| compound | theory | remark | result |
|---|---|---|---|
| single adsorbed bismuth atom on the uncovered (100) facet of c-TaN in its distorted geometry | transition-state theory on rev-vdW-DF2 | the same calculation in r2SCAN+rVV10 missed its lab check on barriers; a soft, vacancy-free slab, unlike the real crystal | site-to-site jump frequency per path along the easiest direction at 25 °C 380000 s⁻¹; site-to-site jump frequency per path along the easiest direction at 100 °C 7.3e+06 s⁻¹; site-to-site jump frequency per path along the easiest direction at 250 °C 2.1e+08 s⁻¹; site-to-site jump frequency per path along the easiest direction at 400 °C 1.4e+09 s⁻¹ |
| a single W adatom on Mo(110) with Ge in a quarter of its top layer | transition-state theory on r²SCAN+rVV10 | not checked against measurements; the added element's arrangement is assumed | site-to-site jump frequency per path along the easiest direction at 25 °C 2.2e-06 s⁻¹; site-to-site jump frequency per path along the easiest direction at 100 °C 0.0088 s⁻¹; site-to-site jump frequency per path along the easiest direction at 250 °C 120 s⁻¹; site-to-site jump frequency per path along the easiest direction at 400 °C 22000 s⁻¹ |
| Sn/α-Al2O3(0001) (single adatom, clean surface) | transition-state theory on rev-vdW-DF2 with r²SCAN+rVV10's prefactor | the same calculation in r2SCAN+rVV10 missed its lab check on barriers | site-to-site jump frequency per path along the easiest direction at 25 °C 2.9e+06 s⁻¹; site-to-site jump frequency per path along the easiest direction at 100 °C 4e+07 s⁻¹; site-to-site jump frequency per path along the easiest direction at 250 °C 8e+08 s⁻¹; site-to-site jump frequency per path along the easiest direction at 400 °C 4.2e+09 s⁻¹ |
| V monomer on monolayer WS2 | transition-state theory on PBEsol with r²SCAN+rVV10's prefactor | the same calculation in r2SCAN+rVV10 missed its lab check on barriers; a closer site of lower spin may have been missed | site-to-site jump frequency per path along the easiest direction at 25 °C 0.68 s⁻¹; site-to-site jump frequency per path along the easiest direction at 100 °C 300 s⁻¹; site-to-site jump frequency per path along the easiest direction at 250 °C 320000 s⁻¹; site-to-site jump frequency per path along the easiest direction at 400 °C 1.5e+07 s⁻¹ |
| a single Fe adatom on Au(100) | transition-state theory on r²SCAN+rVV10 | this method missed its lab check on barriers | site-to-site jump frequency per path along the easiest direction at 25 °C 2.9e-05 s⁻¹; site-to-site jump frequency per path along the easiest direction at 100 °C 0.087 s⁻¹; site-to-site jump frequency per path along the easiest direction at 250 °C 800 s⁻¹; site-to-site jump frequency per path along the easiest direction at 400 °C 130000 s⁻¹ |
| a single Ru adatom on Pt(111) under 3% of biaxial compression | transition-state theory on PBEsol with r²SCAN+rVV10's prefactor | not checked against measurements | site-to-site jump frequency per path along the easiest direction at 25 °C 3.3e+09 s⁻¹; site-to-site jump frequency per path along the easiest direction at 100 °C 1.2e+10 s⁻¹; site-to-site jump frequency per path along the easiest direction at 250 °C 5.7e+10 s⁻¹ |
| Nb monomer on bare TiC(100) | transition-state theory on rev-vdW-DF2 with r²SCAN+rVV10's prefactor | the same calculation in r2SCAN+rVV10 missed its lab check on barriers | site-to-site jump frequency per path along the easiest direction at 25 °C 0.028 s⁻¹; site-to-site jump frequency per path along the easiest direction at 100 °C 25 s⁻¹; site-to-site jump frequency per path along the easiest direction at 250 °C 59000 s⁻¹; site-to-site jump frequency per path along the easiest direction at 400 °C 4.4e+06 s⁻¹ |
| isolated Pd adatom on H-covered Si(111) (H bound 1:1 to the top-layer Si atoms) | transition-state theory on rev-vdW-DF2 with r²SCAN+rVV10's prefactor | the same calculation in r2SCAN+rVV10 missed its lab check on barriers; the adatom is metastable, as it's lower once it enters or rearranges the surface; it lies within the top layers, so is no ordinary adatom; the saddle lies beneath the surface; only a scale, as the barrier is under 3 kT | site-to-site jump frequency per path along the easiest direction at 400 °C 2.1e+11 s⁻¹ |
| lone Mn atom adsorbed on Cu(110) with both in-plane lattice constants expanded by 1.5% | transition-state theory on RPBE with r²SCAN+rVV10's prefactor | not checked against measurements | site-to-site jump frequency per path along the easiest direction at 25 °C 1.2e+10 s⁻¹; site-to-site jump frequency per path along the easiest direction at 100 °C 3.3e+10 s⁻¹ |
| single Cr atom adsorbed on Al(110) | transition-state theory on r²SCAN+rVV10 | this method missed its lab check on barriers; the adatom is metastable, as it's lower once it enters or rearranges the surface | site-to-site jump frequency per path along the easiest direction at 25 °C 13000 s⁻¹; site-to-site jump frequency per path along the easiest direction at 100 °C 630000 s⁻¹; site-to-site jump frequency per path along the easiest direction at 250 °C 5.3e+07 s⁻¹; site-to-site jump frequency per path along the easiest direction at 400 °C 6.2e+08 s⁻¹ |
| lone Mn atom adsorbed on Ru(0001) with both in-plane lattice constants expanded by 1.5% | transition-state theory on RPBE with r²SCAN+rVV10's prefactor | not checked against measurements | site-to-site jump frequency per path along the easiest direction at 25 °C 2.7e+09 s⁻¹; site-to-site jump frequency per path along the easiest direction at 100 °C 1e+10 s⁻¹; site-to-site jump frequency per path along the easiest direction at 250 °C 4.9e+10 s⁻¹ |
| isolated Ag atom adsorbed on the basal plane of single-layer 1T-HfSe2 | transition-state theory on rev-vdW-DF2 with r²SCAN+rVV10's prefactor | the same calculation in r2SCAN+rVV10 missed its lab check on barriers | site-to-site jump frequency per path along the easiest direction at 25 °C 4.1e+08 s⁻¹; site-to-site jump frequency per path along the easiest direction at 100 °C 2.2e+09 s⁻¹; site-to-site jump frequency per path along the easiest direction at 250 °C 1.5e+10 s⁻¹; site-to-site jump frequency per path along the easiest direction at 400 °C 4.2e+10 s⁻¹ |
| single Co atom adsorbed on Rh(110) | transition-state theory on r²SCAN+rVV10 with PBEsol's prefactor | this method missed its lab check on barriers; the slab's magnetism may be an artefact | site-to-site jump frequency per path along the easiest direction at 25 °C 69000 s⁻¹; site-to-site jump frequency per path along the easiest direction at 100 °C 2.2e+06 s⁻¹; site-to-site jump frequency per path along the easiest direction at 250 °C 1.1e+08 s⁻¹; site-to-site jump frequency per path along the easiest direction at 400 °C 1e+09 s⁻¹ |
| single Fe atom adsorbed on Ta(110) | transition-state theory on r²SCAN+rVV10 | this method missed its lab check on barriers; functionals disagree on its spin | site-to-site jump frequency per path along the easiest direction at 25 °C 200000 s⁻¹; site-to-site jump frequency per path along the easiest direction at 100 °C 5.2e+06 s⁻¹; site-to-site jump frequency per path along the easiest direction at 250 °C 2.2e+08 s⁻¹; site-to-site jump frequency per path along the easiest direction at 400 °C 1.7e+09 s⁻¹ |
| a single Na adatom on bare TiN(100) | transition-state theory on r²SCAN+rVV10 | this method missed its lab check on barriers; the program warned about an electronic state; only a scale, as the barrier is under 3 kT | site-to-site jump frequency per path along the easiest direction at 250 °C 1.1e+11 s⁻¹; site-to-site jump frequency per path along the easiest direction at 400 °C 2.1e+11 s⁻¹ |
| Ti monomer on bare RuAl(110) | transition-state theory on RPBE with rev-vdW-DF2's prefactor | the same calculation in r2SCAN+rVV10 missed its lab check on barriers | site-to-site jump frequency per path along the easiest direction at 25 °C 1.4e-06 s⁻¹; site-to-site jump frequency per path along the easiest direction at 100 °C 0.010 s⁻¹; site-to-site jump frequency per path along the easiest direction at 250 °C 250 s⁻¹; site-to-site jump frequency per path along the easiest direction at 400 °C 68000 s⁻¹ |